DFT results

compound	symmetry	functional	bulk modulus [GPa]	experimental value
chalcopyrite copper indium diselenide	-	PBE0	58	bulk modulus 62 GPa (chalcopyrite)
gray As	R-3m	revPBE+D3	64	bulk modulus 59 GPa